Calculated properties

V_N near the interfaces of Si3N4 on polar-terminated Al0.25Ga0.75N, 3.3 Å into Al0.25Ga0.75N from interface 2, N-face Al0.25Ga0.75N (000-1) / Si3N4, mixed 1 Al, 3 Ga coordination / HSE06 (remark: one site in one model; a metastable level; this method missed its lab check; includes rebonding) / vertical trap level above E_V of Al0.25Ga0.75N, charge state 0 → -1: 4.17 eV / energy gained by relaxing the defect in charge state -1 from the geometry of charge state 0: 1.61 eV / vertical trap level above E_V of Al0.25Ga0.75N, charge state -1 → 0: 1.42 eV / energy gained by relaxing the defect in charge state 0 from the geometry of charge state -1: 1.13 eV / mass-weighted displacement ΔQ between charge states 0 and -1: 8.9 amu^½ Å